Calculated properties

Q: What does DFT-r2SCAN give for an O atom (bonded to 3 In; 2.80 Å from the defect) at interstitial H (charge -1; as H on metal; nearest metals Zn at 1.8 Å, In at 2.0 Å, In at 3.3 Å, In at 3.3 Å and In at 3.4 Å) in indium zinc oxide (amorphous, 5 In per 1 Zn) (remark: such values missed their lab check; a learned potential made the glass; usually not the lowest form at this charge; the sign means little, as η is near 1)?
A: The NQCC C_Q for ¹⁷O is 4.45 MHz and the quadrupolar asymmetry is 0.97.

Task: estimate the rev-vdW-DF2 result for gaseous Ga2(tBu)4(CH5N2)2 in the saturated vapor over solid Ga2(tBu)4(CH5N2)2 (CH5N2 has SMILES C[N-]N) (hypothetical molecular crystal isostructural with the Al analogue, space group P21/c, 2 f.u. per primitive cell, ordered approximation to a disordered crystal) (remark: this method missed its lab check on differences between like compounds; melting and decomposition are ignored; this method overstates metal-organics' vapor pressures, on average over tenfold; this functional's sublimation energies depend on the pseudopotentials).
Answer: mole fraction in the saturated vapor at a total pressure of 1 Torr 0.96

Task: estimate the LAK on r2SCAN geometries result for a Zn atom (bonded to 4 O; 3.28 Å from the defect) at an O vacancy holding one H (charge +1; as H on metal; the missing O was bonded to 1 Ga and 3 Zn; nearest metals Ga at 1.9 Å, Zn at 2.1 Å, Zn at 2.7 Å, Ga at 2.8 Å and Zn at 3.1 Å) in amorphous Ga-Zn oxide (Ga:Zn = 1:1) (remark: such values missed their lab check; a learned potential made the glass).
Answer: C_Q (e²qQ/h) of ⁶⁷Zn -16.4 MHz

Task: estimate the r2SCAN on r2SCAN+rVV10 geometries result for intact adsorbed CF2 on adsorbate-free Cu(111) (coverage = 1.14/nm2).
Answer: work function after adsorption 5.00 eV

Q: What does r2SCAN+rVV10//rev-vdW-DF2 give for bromine transfer to the surface (MoBr3* → MoBr2* + Br*) on Si-terminated Mo3Si(110) with an initial Si adatom density of 17.7 nm⁻² (slab area 1.35 × 10⁻¹⁴ cm² per cell) (remark: the same calculation in rev-vdW-DF2 missed its lab check on clean surfaces' barriers; the surface itself rearranges; the search may have missed a lower arrangement of the layer)?
A: The ETS − E(separately adsorbed products) is 0.35 eV and the coverage-induced shift of the transition-state energy from its clean-surface value, both relative to the gas phase is 0.00 eV.

Task: estimate the r2SCAN+rVV10 result for an unsupported (111) thin film of fluorite-structured CeO2 (Fm-3m) with 5 cation layers (added O coverage of 2 per 51 Å² on each face, bound as peroxide) (remark: not checked against measurements).
Answer: mean surface M–(μ_3-O) bond distance 2.28 Å, mean Bader charge qB of μ_3-O at the surface -1.15 e, mean surface M–(μ_4-O) bond distance 2.35 Å, mean Bader charge qB of μ_4-O at the surface -1.19 e, surface peroxide O mean bond length, 2-fold cation coordination 2.45 Å and mean net atomic charge (Bader) of peroxo O with 2 cation nearest neighbours at the surface -0.52 e

Q: What does PBE0-D3(BJ)//ωB97X-D3(BJ) give for the gas-phase abstraction process Al(CH3CH(CH3)O)(CH3)2 + CF3 → Al(CH3C(CH3)O)(CH3)2 + CHF3 (remark: the same calculation in ωB97M-V missed its lab check on activation energies)?
A: The ΔH‡ (298 K, doublet path, vs. separated reactants) is -3.8 kJ mol⁻¹.

Task: estimate the HISS result for O interstitial near the amorphous SiO2/amorphous InGaZnO4 interface (1.2 Å into the amorphous InGaZnO4 from interface 1, bonded to 1 In + 1 O at charge +2, bonded to 2 Ga + 1 In at charge -2, Fermi level at the VBM of amorphous InGaZnO4, against O2 molecules) (remark: one site in one model; not checked against measurements).
Answer: defect formation energy in charge state +1 -0.39 eV and defect formation energy in charge state -1 4.09 eV

Q: What does PBE0-D3(BJ) on r2SCAN+rVV10 geometries give for one Ar atom in GeO2 (amorphous) (lowest-energy site in one cell, centered 2.97 Å from the nearest atom of the pristine glass, shortest contact Ar–O 3.08 Å) (remark: not checked against measurements; a learned potential made the glass)?
A: The incorporation energy relative to the isolated gas species (negative if bound) is -0.16 eV.

Q: What does DFT-PBEsol give for the band of the Mo-N stretch of NH2 bonded to Mo and N (mixed with the skeletal bend at NH bonded to two Mo and N; antisymmetric Mo-N stretch of NH bonded to two Mo and N; one mode per cell) at the reacting site after the step N2H4 → NHNH2* + H* (N2H4 dissociates at a bond to H) on adsorbate-free Mo(110) (computational cell 1.1 nm² in area) (remark: such values missed their lab check in r2SCAN+rVV10; the product may have lower forms)?
A: The ω_harm is 407 cm⁻¹.

Q: What does r2SCAN+rVV10 give for the etch step (*Cl)2(*O)2(*OH)InCl → the surface without it + InCl3(g) (InCl3 leaving; once the site has reacted with 3 HCl) on bare (111)-oriented bixbyite In2O3 surface (simulation box with 1.78 nm² in-plane area) (remark: it's only for a move to another site; other bonds change too; the saddle covers only part of the step; the saddle may be that of another motion)?
A: The zero-point correction to the activation barrier (from an intermediate) is -0.01 eV.

Task: estimate the r2SCAN on HSE06 geometries result for the nitrogen–zinc complex (N_O–Zn_Sn) in rutile stannic oxide (space group P42/mnm, #136) (charge +2, spin 1/2, about C1 symmetry, nucleus: Sn with 6 O at 2.02 to 2.14 Å, 3.18 Å from the atom with the most spin) (remark: the isotropic part lacks core polarization).
Answer: a_iso(¹¹⁹Sn) 58.8 MHz and anisotropic part (A∥ − a)/2 of the ¹¹⁹Sn hyperfine interaction 1.82 MHz